Simulation summary

r2SCAN+rVV10 run on adsorbate-free (111) surface of CoSi2 with Si/Co/Si as its top three atomic layers, Ta atom (in Cl3Ta; bonded to 3 Cl, and to 4 Si and 3 Co of the surface) of reacted TaCl5 (split into Cl3Ta (on Co and Si), Cl (on Si) and Cl (on Co and Si)), areal coverage of 0.91 per square nanometer (remark: other products may be lower) finished: shortest Ta–Cl bond length = 2.31 Å, length of the longest tantalum–chlorine bond = 2.72 Å, shortest Ta–Si bond length to the surface = 2.49 Å, longest Ta–Si(surf) bond length = 2.89 Å, shortest Ta–Co bond length to the surface = 2.60 Å, longest Ta–Co(surf) bond length = 2.80 Å